Computed values

At the hybrid DFT (HSE06) level, ordered In0.5Al0.5Se (Pnma, no. 62) (remark: doubtful: it includes the strain energy of another functional's geometry) shows a formation energy per atom of -0.72 eV/atom.
According to hybrid DFT (HSE06), Nb3Ir5 (Amm2, no. 38) has a formation energy per atom of -0.67 eV/atom.
At the MACE-MPA-0 (machine-learned potential) level, HfZrSn (Pnma) shows a formation energy per atom of -0.37 eV/atom.
According to DFT (r2SCAN), Y2HfGa2 (P4/mbm) has a formation energy per atom of -0.54 eV/atom.
According to r²SCAN+rVV10, AgZnAsO4 (I-4, no. 82) (remark: doubtful: it includes the strain energy of another functional's geometry) has a formation energy per atom of -1.25 eV/atom.
At the DFT (r2SCAN) level, ZrAuNi4 (F-43m, no. 216) shows a formation energy per atom of -0.44 eV/atom.
According to N12, NbCu2 (P6/mmm, no. 191) (remark: doubtful: it includes the strain energy of another functional's geometry) has a formation energy per atom of 0.04 eV/atom.
According to DFT (LDA), In5N4P (R3m, no. 160) has a formation energy per atom of -0.20 eV/atom.
According to r²SCAN+rVV10, BaLa2Co (P-3m1, no. 164) has a formation energy per atom of 0.06 eV/atom.
According to MS1, CsRbK2Sr4Bi4 (I4mm, no. 107) (remark: doubtful: it includes the strain energy of another functional's geometry) has a formation energy per atom of -0.70 eV/atom.
According to PET-OMAD-S (machine-learned potential), ordered Mg0.2Zn0.8Rh (P4/mmm, no. 123) has a formation energy per atom of -0.38 eV/atom.
According to vdW-DF3-opt1, MgSnSb2 (I-42d) (remark: doubtful: it includes the strain energy of another functional's geometry) has a formation energy per atom of -0.14 eV/atom.